crystal; theory; remark; log10(k∞,max/s⁻¹) at 400 °C
gas-phase reaction AlCl3(CO) → AlCl3 + CO; a collision-limit estimate on ωB97M(2)//PBE0-D3(BJ); "not checked against measurements; at the collision or kT/h limit"; 13.1